formula & system & functional & remark & ⁶⁹Ga quadrupole coupling constant [MHz] & spin-up minus spin-down electron count in the atom's Voronoi cell [electrons] \\
\hline
wurtzite GaN & Li incorporated on the Ga sublattice (Li_Ga), charge +1, spin 3/2, about Cs symmetry, nucleus: Ga with 4 N at 1.92 to 1.96 Å, 3.84 Å from the atom with the most spin, mean of 3 alike & r2SCAN on HSE06 geometries & a lower, rearranged state exists; the ground state is unsure & -9.87 & -0.002 \\